DFT results

compound; case; theory; remark; energy difference ΔE from the AbbA BccB stacking order [meV per unit cell]; d_int (distance between the layers' facing atomic planes) [Å]; change in electrostatic potential from the bottom vacuum to the top vacuum [mV]
a bilayer of GaSe-type In2SSe (S-In-In-Se from the bottom) with its upper layer shifted 1/6 of the cell's long diagonal from AbbA AbbA stacking; sites lettered from the bottom, anions in capitals, AbbA BccB is at 1/3; r2SCAN+rVV10; not checked against measurements; 55.05; 3.500; 356.8